Within hybrid DFT (HSE06), Pb4HfTiO8 (P-4b2) is found to have an atomic volume of 17.2 Å3/atom. Sc4CO3 (R-3m, no. 166) was studied in DFT (r2SCAN), where its formation energy per atom equals -2.64 eV/atom. Within HSE06+D3, Ag2MgSiS4 (I-4, no. 82) is found to have a theoretical Eg (direct) of 3.31 eV, a mass density of 3.94 g/cm^3 and an E_compound − E_competing phases of 18 meV atom⁻¹. Within hybrid DFT (HSE06), Cs2CdGeS4 (Pca21, no. 29) is found to have a theoretical energy gap of 3.24 eV. Within DFT (r2SCAN), Ru2TiGe (P4/mmm) is found to have a net magnetization of 0.00 μB/atom. cesium potassium rhenium nitride (Cs3KRe2N6) (C2/m, no. 12) was studied in DFT (r2SCAN), where its high-frequency dielectric constant ε∞ (r2SCAN) equals 4.29. magnesium niobium oxide (MgNb2O6) (R3, no. 146) was studied in DFT (r2SCAN), where its modulus of elasticity in shear equals 56 GPa and its tensile modulus equals 145 GPa. Within DFT (r2SCAN), Y3Ta3OsIr4PtSb6 (P-62m, no. 189) is found to have a formation energy per atom of -0.64 eV/atom. Within r²SCAN+rVV10, intermetallic LiSnBi3 (P21/m, no. 11) is found to have an atomic volume of 29.2 Å3/atom. nickel oxide (Ni15O16) (P-1, no. 2) was studied in DFT (r2SCAN), where its atomic volume equals 9.1 Å3/atom. Within r²SCAN+rVV10, Zn4Sb2Te3 (P-4m2, no. 115) is found to have a modulus of elasticity in shear of 22 GPa and a tensile modulus of 56 GPa. Within r²SCAN+rVV10, ScSiSe3 (R-3, no. 148) (temperature: 300) is found to have a r2SCAN-BTE phonon thermal conductivity at 300 K, maximised over all directions of 10.96 W/mK, a κL (avg., isotopically pure, 300 K, r2SCAN-BTE) of 8.07 W/mK, a fractional four-phonon contribution to the inverse lifetime of heat-carrying phonons at 300 K from Boltzmann transport theory at the r2SCAN level of 4.9 %, a MFP below which phonons contribute 50% of κ_lat at 300 K (r²SCAN, BTE) of 77.4 nm, a lattice thermal conductivity κa at 300 K from r2SCAN BTE calculations of 10.96 W/mK and a b-axis lattice thermal conductivity at 300 K from the Boltzmann transport equation with r2SCAN of 10.96 W/mK.